| Crystal | Symmetry | Case | Method | Remark | ⁷³Ge Fermi contact hyperfine interaction [MHz] | ⁷³Ge anisotropic hf coupling A_aniso (A∥ = A_iso + 2A_aniso) [MHz] |
|---|---|---|---|---|---|---|
| diamond-cubic Ge | Fd3̄m | arsenic–vacancy pair (AsGe–VGe), at the measured lattice, charge 0, spin 1/2, about Cs symmetry, nucleus: Ge with 4 Ge at 2.44 to 2.47 Å, 4.19 Å from the atom with the most spin, mean of 2 alike | HSE06 | probably depends on the cell's size; sensitive to the k-mesh; rough, as it's sensitive to the k-mesh; the isotropic part lacks core polarization | -6.64 | -2.46 |